Calculated properties

We ran r2SCAN+rVV10 on r2SCAN geometries on an extra Rh atom in fluorosilicate glass (SiOF) with 7% F (charge +1, mean over cells) (remark: not checked against measurements; the glass is a bond-switching model) and found that its Em (10 Å, from lowest-energy site) is 0.59 eV.
We ran PBEsol + a Boltzmann-Landauer line model on a polycrystalline MnP-type NiSi interconnect line with a 0.5 nm nonconducting liner (trench twice as deep as wide, 295 K, diffuse walls, grains as long as the conductor is wide) (remark: not checked against measurements; some of the line model's inputs missed their lab checks; the grain boundaries' resistance may not be converged; the grain boundaries' resistance may depend on the cell) and found that its line resistance (8 nm trench width) is 4700 Ω/μm, its line resistance (10 nm trench width) is 2370 Ω/μm, its line resistance (15 nm trench width) is 721 Ω/μm, its line resistance (20 nm trench width) is 322 Ω/μm and its line resistance (50 nm trench width) is 29.8 Ω/μm.